First-principles data

Fe1 Hf4 Zn3 [P4/mmm, #123], neutral iron-on-hafnium antisite defect (8-fold site), 32-atom cell, from the pure elements by PBEsol (remark: doubtful) → E_f 1.17 eV
LiVSi2O6 pyroxene (0 0 1) surface, 4.9 Å film by PBEsol → E_surf 1.46 J m-2
In3AlSb4 [Amm2], neutral Al-on-In antisite (site 2 of 2), 32-atom cell, from the pure elements by LDA (remark: doubtful: it includes the strain energy of another functional's geometry) → E_f 0.00 eV
Cr1 Nb3 (1 1 0) surface [Fm-3m, #225], 11.2 Å film by SOGGA → E_surf 2.61 J m-2
Ca2 Mo1 N3 [P-1, #2], sulfur on the nitrogen site (site 2 of 3), 1 in 18 by HSE06 → substitutional energy 0.51 eV
Pd2 Sc2 Sn1 [P4/mbm, #127] by r²SCAN → mean density of states in a window of roughly ±0.2 eV centred on E_F 0.486 states/eV per atom
Ag2 Al5 Cu5 [P3m1, #156], neutral copper-on-aluminum antisite defect (site 5 of 5), 48-atom cell, from the pure elements by HSE06 (remark: doubtful: it includes the strain energy of another functional's geometry) → E_f -0.65 eV
Co2 Ni1 Pt1 (1 0 0) surface [I4/mmm, #139], 7.2 Å film by MS1 → mean density of states in a window of roughly ±0.2 eV centred on E_F 0.774 states/eV per atom, spin polarization P close to the Fermi level -55.56 %, largest on-site spin moment 2.079 Bohr magnetons
Hf1 La3 Sb5 [P6_3/mcm, #193], yttrium on the lanthanum site, 1 in 12 by HSE06 (remark: doubtful: it includes the strain energy of another functional's geometry) → substitutional energy 0.61 eV
Cu3 Ni1 Sc4 [P4/mmm, #123], neutral missing scandium atom (8-fold site), 32-atom cell by r²SCAN → mean density of states in a window of roughly ±0.4 eV centred on E_F 0.709 states/eV per atom
As5 B1 Ga2 In2 [Cm, #8] by PBEsol → Debye temperature from elastic constants 310.3 K
Ge2 Ta3 (1 0 0) surface [P4/mbm, #127], 10.2 Å film by r2SCAN+SOC → mean density of states in a window of roughly ±0.2 eV centred on E_F 0.467 states/eV per atom
ordered RbInSe1.5S0.5 [Pm, #6] by SevenNet-l3i5 (machine-learned potential) → V/N 28.8 Å^3/atom
Ag1 Ba1 Zn2 (11-20) surface [R3m, #160], 4.5 Å film by r2SCAN+SOC → mean density of states in a window of roughly ±0.2 eV centred on E_F 0.897 states/eV per atom
Al2 Fe1 Zr6 [P-62m, #189], neutral missing aluminum atom, 27-atom cell, from the pure elements by HSE06 (remark: doubtful: it includes the strain energy of another functional's geometry) → E_f 2.94 eV
Ti3MoRh2 [P-3m1], (10-10) surface, 3.8 Å film by PBEsol → E_surf 2.70 J m-2
V4Cr3 [Cm], (010) surface, 5.8 Å film by BLYP → mean density of states in a window of roughly ±0.2 eV centred on E_F 1.485 states/eV per atom
Ga3AlN2P2 [P1], neutral P vacancy (site 4 of 4), 32-atom cell, from the pure elements by PET-MAD-S 1.6 (machine-learned potential) → E_f 2.16 eV
tantalum disilicide (TaSi2) [P3_112, #151] by r2SCAN-L → mean density of states in a window of roughly ±0.4 eV centred on E_F 0.292 states/eV per atom
Cd2 Mg1 O3 (0 1 0) surface [Cc, #9], 5.2 Å film by evGW0@r2SCAN → calculated energy band gap 3.84 eV
Al5 Co1 Ni2 Ru2 [P4/mmm, #123], neutral missing nickel atom, 40-atom cell by PBEsol → mean density of states in a window of roughly ±0.4 eV centred on E_F 0.523 states/eV per atom, spin polarization P close to the Fermi level 3.09 %, largest on-site spin moment 0.450 Bohr magnetons
Hf1 Si6 Ta1 Zr1 [P2, #3], neutral missing zirconium atom, 36-atom cell, from the pure elements by r²SCAN → E_f 4.55 eV
Co1 Cu1 O1 Pd2 [P4/mmm, #123] by PBEsol → ρ_calc 9.273 g/cm3, average nearest-neighbor distance ⟨d_NN⟩ 2.098 Å, mean separation ⟨d⟩ between palladium and its 2 closest neighbors 2.120 Å, mean separation ⟨d⟩ between cobalt and its 2 closest neighbors 1.749 Å
Ba2 Ge1 O2 S2 (0 1 0) surface [P2_1/m, #11], 6.1 Å film by N12 (remark: doubtful: it includes the strain energy of another functional's geometry) → E_surf 0.23 J m-2
AuCuIn4 [P4/mmm] by MACE-MPA-0 (machine-learned potential) → single-crystal elastic constant C44 18.68 GPa, Poisson's ratio ν_H in the Hill approximation 0.350, speed of sound (longitudinal, polycrystalline) 3.067 km s⁻¹, polycrystalline shear wave velocity 1.474 km s⁻¹, Debye temperature from elastic constants 172.4 K
Mg1 Sr1 Zn2 (11-20) surface [R-3m, #166], 6.9 Å film by HSE06 (remark: doubtful: it includes the strain energy of another functional's geometry) → E_surf 0.70 J m-2
In1 Zr5 (0 1 0) surface [Cmmm, #65], 6.8 Å film by MACE-MPA-0 (machine-learned potential) → E_surf 1.54 J m-2
Hf1 Pt1 Te8 Zr2 [P3m1, #156], neutral missing zirconium atom (site 2 of 2), 36-atom cell by optB88-vdW (remark: doubtful: the cell's symmetry or starting geometry may have kept it from a lower structure) → mean density of states in a window of roughly ±0.4 eV centred on E_F 0.369 states/eV per atom
Au1 P1 Sr1 [P-6m2, #187], calcium on the strontium site (site 1 of 2), 1 in 12 by r2SCAN+SOC → mean density of states in a window of roughly ±0.4 eV centred on E_F 0.166 states/eV per atom
Al2 Ga1 Hf3 Ni1 Pd2, (010)-oriented film, about 12 Å thick ({10-10} on the underlying hexagonal axes), with Pt for the outermost Pd by PBEsol → mean density of states in a window of roughly ±0.2 eV centred on E_F 0.578 states/eV per atom
Co7 Ni2 Y3 [C2/m, #12], neutral yttrium-on-nickel antisite defect, 36-atom cell, from the pure elements by PBEsol (remark: doubtful: it relaxed to a cell whose proportions differ from the given one's by over 8%) → E_f 1.32 eV
Al4 Cu1 Ni1 [P-3m1, #164] by EAM (force field) (remark: doubtful: it relaxed to a cell whose proportions differ from the given one's by over 8%) → bulk modulus K 92 GPa